Computed values

formula & space group & functional & remark & ΔHf [eV/atom] \\
\hline
AlNbN & P4/nmm & BLYP & doubtful: it includes the strain energy of another functional's geometry & -0.6 \\
NiMoSi & F-43m & GGA-PBE & doubtful: it includes the strain energy of another functional's geometry & 0.1 \\